Formula, System, Functional, Remark, Result
adsorbate-free Pt(111), "one impact of a neutral 4 eV Xe atom, approach at 45° from perpendicular, extrapolated incoming path passing two first-layer Pt atoms at 1.63 and 1.95 Å, target temperature 0 K, depth increasing inward from the highest host atom", r2SCAN molecular dynamics, "one trajectory, not a mean", slab kinetic energy at 501.9 fs 0.45 eV
adsorbate-free Cu(111), "one impact of a neutral 25 eV Ar atom, perpendicular impact on a slab at 0 K, lateral offsets of 1.39 and 1.43 Å from two uppermost Cu atoms, depth positive below the highest host atom and negative above", r2SCAN molecular dynamics, "one trajectory, not a mean", slab kinetic energy at 1.2 fs 0.00 eV; slab kinetic energy at 7.1 fs 0.00 eV; slab kinetic energy at 13 fs 0.00 eV; slab kinetic energy at 19.1 fs 0.01 eV; slab kinetic energy at 25.5 fs 0.26 eV; slab kinetic energy at 30.1 fs 1.76 eV
rearranged configuration of F- and NH-bearing amorphous Si3N4, "one impact of a neutral 50 eV Ar atom, incident along the normal, on a line that passes 1.77 Å from H 0.7 Å above the top and 1.30 Å from N at the top, slab at 0 K, depths below the host's highest atom, negative above it", r2SCAN molecular dynamics, "the total energy wasn't well conserved; one trajectory, not a mean; a learned potential made the glass", slab kinetic energy at 230.9 fs 14.49 eV; slab kinetic energy at 312 fs 12.29 eV
adsorbate-free W(100), "one impact of a neutral 25 eV He atom, perpendicular impact on a slab at 0 K, lateral offsets of 0.46 Å from an uppermost W and 1.80 Å from W lying 1.5 Å below the top, depth positive below the highest host atom", r2SCAN molecular dynamics, "one trajectory, not a mean", slab kinetic energy at 13 fs 1.39 eV; slab kinetic energy at 16.9 fs 1.37 eV; slab kinetic energy at 20.8 fs 1.31 eV; slab kinetic energy at 22.7 fs 1.26 eV; slab kinetic energy at 26.6 fs 1.16 eV; slab kinetic energy at 72.3 fs 0.52 eV
fluorinated m-HfO2(-111) (18.3 F/nm²), "one impact of a neutral 15 eV Ar atom, incident along the normal, aimed at a point 0.1 Å from the highest Hf atom, on a line that passes 0.54 Å from F 1.8 Å above the top and 0.10 Å from Hf at the top, slab at 0 K, depths below the host's highest atom, negative above it", r2SCAN molecular dynamics, "the total energy wasn't well conserved; one trajectory, not a mean", slab kinetic energy at 245.9 fs 4.22 eV; slab kinetic energy at 287.9 fs 4.61 eV
"initially bare Si(100), with buckled dimers (p(2×2)), after adding 13.5 F per nm²", "one impact of a neutral 25 eV Ar atom, incident along the normal, on a line that passes 1.99 Å from F 0.9 Å above the top and 1.23 Å from F 0.2 Å below the top, slab at 0 K, depths below the host's highest atom, negative above it", r2SCAN molecular dynamics, "one trajectory, not a mean", slab kinetic energy at 32.7 fs 6.32 eV; slab kinetic energy at 40.5 fs 7.45 eV; slab kinetic energy at 89.6 fs 7.68 eV; slab kinetic energy at 161.6 fs 7.89 eV; slab kinetic energy at 215.6 fs 7.87 eV; slab kinetic energy at 269.6 fs 6.47 eV
bare (100) face of Si0.5Ge0.5 reconstructed into a p(2×2) pattern of tilted dimers, "one impact of a neutral 50 eV Ar atom, incident at 75° from the normal, on a line that passes 1.98 Å from Ge at the top and 1.95 Å from Si 0.9 Å below the top, slab at 0 K, depths below the host's highest atom, negative above it", r2SCAN molecular dynamics, "one trajectory, not a mean", slab kinetic energy at 26.3 fs 0.49 eV; slab kinetic energy at 30.6 fs 0.58 eV; slab kinetic energy at 50.2 fs 0.69 eV; slab kinetic energy at 69.2 fs 0.93 eV; slab kinetic energy at 94.7 fs 0.67 eV; slab kinetic energy at 116 fs 0.62 eV
adsorbate-free Mo(110), "one impact of a neutral 25 eV Ar atom, at normal incidence, aiming point 0.1 Å from the center of the largest gap between surface atoms, line of incidence 1.56 and 1.72 Å from two surface Mo atoms, substrate at 0 K, depths relative to the highest substrate atom, positive into the substrate", r2SCAN molecular dynamics, "one trajectory, not a mean", slab kinetic energy at 48.8 fs 12.16 eV; slab kinetic energy at 116.5 fs 6.46 eV; slab kinetic energy at 137.1 fs 4.39 eV; slab kinetic energy at 156.3 fs 5.30 eV; slab kinetic energy at 193.9 fs 6.85 eV; slab kinetic energy at 234 fs 9.20 eV